Compound; Symmetry; System; Functional; Remark; Result
hexagonal La2O3; P-3m1; N on O's site, net spin 2 μB at charge +3 and 1 μB at charge +2; HSE06; "one charge is never the lowest (negative U); from an extrapolated curve; such barriers missed their lab check, and real ones can be far lower"; ΔE_b for electron capture, q = +3 (classical, from potential energy curves along the configuration coordinate) 1.36 eV
polar orthorhombic hafnium oxide; Pca21; Hf-site In, net magnetization 2 μB (q = +1), 1 μB (q = 0); HSE06; "the same atoms are lower as another defect; such barriers missed their lab check, and real ones can be far lower"; ΔE_b for hole capture, q = 0 (classical, from potential energy curves along the configuration coordinate) 0.09 eV
zinc blende gallium phosphide; F-43m; Ga-site Re, net magnetization 0 μB (q = 0), 1 μB (q = -1); r²SCAN; "from an extrapolated curve; such barriers missed their lab check, and real ones can be far lower"; ΔE_b for electron capture, q = 0 (classical, from potential energy curves along the configuration coordinate) 0.06 eV
w-aluminum nitride; -; Al-site P, total magnetization (μB): 1 for q = +1, 0 for q = 0, metastable minimum for q = 0; DD-r²SCAN; "one charge is never the lowest (negative U); one vibration describes it poorly; such barriers missed their lab check, and real ones can be far lower"; "ΔE_b for electron capture, q = +1 (classical, from potential energy curves along the configuration coordinate) 0.02 eV; Marcus barrier height for electron trapping at the defect with charge +1 0.01 eV; Marcus barrier for hole capture in charge state 0 0.36 eV"
β-silicon nitride; P63/m; C–C defect pair (C_{Si}–C_{Si}), total magnetization (μB): 1 for q = +1, 0 for q = 0, metastable minimum for q = 0; HSE06; "the pair isn't bound at some charges; such barriers missed their lab check, and real ones can be far lower"; "ΔE_b for hole capture, q = 0 (classical, from potential energy curves along the configuration coordinate) 0.07 eV; Marcus barrier for hole capture in charge state 0 0.05 eV"
alpha-Al2O3; R-3c; Ge on Al's site next to a vacancy of O, net spin 0 μB at charge +3 and 1 μB at charge +2, in a metastable form at charge +2; DD-r²SCAN; "one charge is never the lowest (negative U); the pair isn't bound at some charges; such barriers missed their lab check, and real ones can be far lower"; "ΔE_b for hole capture, q = +2 (classical, from potential energy curves along the configuration coordinate) 0.75 eV; Marcus barrier for hole capture in charge state +2 0.70 eV"
HZO (HfZrO4); Pc; Hf-site Sr, net magnetization 2 μB (q = +2), 1 μB (q = +1); HISS; "the same atoms are lower as another defect; from an extrapolated curve; such barriers missed their lab check, and real ones can be far lower"; ΔE_b for electron capture, q = +2 (classical, from potential energy curves along the configuration coordinate) 2.49 eV
diamond cubic silicon; -; Pt–C defect pair (Pt_{Si}–C_{i}), total magnetization (μB): 0 for q = 0, 1 for q = -1, metastable minimum for q = 0; HSE06; "the same atoms are lower as another defect; a lower electronic state was found; the carrier changes its orbital on the way; from an extrapolated curve; such barriers missed their lab check, and real ones can be far lower"; "ΔE_b for electron capture, q = 0 (classical, from potential energy curves along the configuration coordinate) 0.00 eV; ΔE_b for hole capture, q = -1 (classical, from potential energy curves along the configuration coordinate) 0.00 eV"